Compound & Symmetry & System & Theory & Remark & Result \\
\hline
Rh2Al5 & #194 & ε_biax = +1.5% in the (10-10) plane & DFT-PBE & - & DOS within ~0.4 eV of EF 0.179 states/eV per atom \\
Cr3SiO8 & Pmmm & - & DFT-r2SCAN & - & DOS within ~0.4 eV of EF 0.311 states/eV per atom; spin polarization P close to the Fermi level 99.85 %; largest local magnetic moment (spin contribution) 2.366 Bohr magnetons \\
MnCoNi2 & #25 & ε_biax = -4.5% in the (001) plane & DFT-PBEsol & - & DOS within ~0.4 eV of EF 1.278 states/eV per atom; spin polarization P close to the Fermi level 26.60 %; largest local magnetic moment (spin contribution) 2.756 Bohr magnetons; direction-averaged in-plane stress σip (positive for tension) -17.22 GPa \\
LaB12Pb & #123 & ε_biax = -1% in the (001) plane & DFT-PBE & - & DOS within ~0.4 eV of EF 0.079 states/eV per atom \\
Ni3CdGe4S8 & #6 & - & PW91 & - & DOS within ~0.4 eV of EF 0.535 states/eV per atom; spin polarization P close to the Fermi level -10.88 %; largest local magnetic moment (spin contribution) 0.487 Bohr magnetons \\
W3Mo3Co7 & R3m & - & DFT-PBEsol & - & DOS within ~0.4 eV of EF 1.099 states/eV per atom; spin polarization P close to the Fermi level -3.19 %; largest local magnetic moment (spin contribution) 0.675 Bohr magnetons \\
AgS & #142 & - & RPBE & doubtful & DOS within ~0.4 eV of EF 0.415 states/eV per atom \\
Pt5Ni3Ge2Si6 & #6 & [100] axis strained uniaxially by -2.4% & DFT-PBE & - & DOS within ~0.4 eV of EF 0.289 states/eV per atom; E_strained − E_unstrained 4.428 meV per atom; uniaxial stress σ (positive in tension) -4.152 GPa \\
Ti2CrMoAl12 & #123 & +2.25% [100] uniaxial strain, lateral dimensions fixed & DFT-PBEsol & - & DOS within ~0.4 eV of EF 0.435 states/eV per atom; spin polarization P close to the Fermi level -0.15 %; largest local magnetic moment (spin contribution) 1.809 Bohr magnetons; E_strained − E_unstrained 4.494 meV per atom; uniaxial stress σ (positive in tension) 4.457 GPa \\
Nb3MoSi8 & #10 & - & optB86b-vdW & - & DOS within ~0.4 eV of EF 0.300 states/eV per atom \\
In3Ag5O4 & #12 & pressure: 3 GPa & DFT-r2SCAN & - & DOS within ~0.4 eV of EF 0.265 states/eV per atom \\
W3SnSe5Te3 & Pm & - & PBE+D3(BJ) & - & DOS within ~0.4 eV of EF 0.288 states/eV per atom \\
In2B4N3P3 & #8 & in the Ga2B4N3P3 lattice & PBE+D4 & - & DOS within ~0.4 eV of EF 0.121 states/eV per atom \\
Re4SSeTe6 & #156 & - & DFT (LDA) & - & DOS within ~0.4 eV of EF 0.871 states/eV per atom; largest local magnetic moment (spin contribution) 0.002 Bohr magnetons \\
HfZrTi2Se8 & #156 & biaxially strained by +2% in the (0001) plane, cell otherwise fixed & rev-vdW-DF2 & - & DOS within ~0.4 eV of EF 0.336 states/eV per atom; E_strained − E_unstrained 6.854 meV per atom; direction-averaged in-plane stress σip (positive for tension) 2.413 GPa \\
Sn2Te3S & Cm & +3% biaxial strain in the (010) plane, other dimensions held & DFT (LDA) & - & DOS within ~0.4 eV of EF 0.453 states/eV per atom \\
Zn3Al2Ge3N8 & Cmm2 & - & DFT-PBEsol & - & DOS within ~0.4 eV of EF 0.026 states/eV per atom \\
Fe3Ni5Pt8 & #38 & - & rev-vdW-DF2 & - & DOS within ~0.4 eV of EF 1.209 states/eV per atom; spin polarization P close to the Fermi level -32.66 %; largest local magnetic moment (spin contribution) 2.917 Bohr magnetons \\
Mo3ReS4Se4 & #6 & - & DFT-PBE & - & DOS within ~0.4 eV of EF 0.245 states/eV per atom \\
ZrTi3Nb2N6 & P4/mmm & - & TPSS & - & DOS within ~0.4 eV of EF 0.433 states/eV per atom \\
Pd8In2Se & #123 & shear strain of +6.75% between the [100] and [001] directions & DFT (LDA) & - & DOS within ~0.4 eV of EF 0.363 states/eV per atom; E_strained − E_unstrained 17.39 meV per atom; shearing stress (τ) 5.361 GPa \\
HfZrNb2O8 & #10 & +1.6% [001] uniaxial strain, lateral dimensions fixed & DFT-PBE & doubtful & DOS within ~0.4 eV of EF 0.641 states/eV per atom \\
CuO & - & sheet & DFT-PBE & - & DOS within ~0.4 eV of EF 0.450 states/eV per atom \\
Ga8N5As3 & P3m1 & - & rev-vdW-DF2 & - & DOS within ~0.4 eV of EF 0.200 states/eV per atom \\
HfMo2N3 & #194 & - & WC & - & DOS within ~0.4 eV of EF 0.349 states/eV per atom \\
Ti8CN7 & Cmmm & +2% biaxial strain in the (001) plane & DFT-PBE & - & DOS within ~0.4 eV of EF 0.422 states/eV per atom; E_strained − E_unstrained 14.13 meV per atom; direction-averaged in-plane stress σip (positive for tension) 11.35 GPa \\
NbZrSi2O8 & I-4m2 & - & TPSS & doubtful & DOS within ~0.4 eV of EF 0.228 states/eV per atom \\
Ta3Nb3C2N4 & #6 & ε_biax = -1.5% in the (010) plane & DFT (LDA) & - & DOS within ~0.4 eV of EF 0.239 states/eV per atom \\
ZrNbO4 & P21212 & - & MS2 & doubtful: a missing or small moment may come from starting with too little spin, or none & DOS within ~0.4 eV of EF 0.464 states/eV per atom \\
CaSnCdO3 & #99 & in the CaSnZnO3 lattice & DFT-r2SCAN & - & DOS within ~0.4 eV of EF 0.076 states/eV per atom \\
ordered Ta0.5Nb0.5C & #227 & - & DFT (LDA) & - & DOS within ~0.4 eV of EF 0.331 states/eV per atom; energy per atom referenced to the P4/mmm atomic arrangement -0.949 meV per atom \\
MoReSn2S8 & Pmm2 & - & rev-vdW-DF2 & - & DOS within ~0.4 eV of EF 0.337 states/eV per atom \\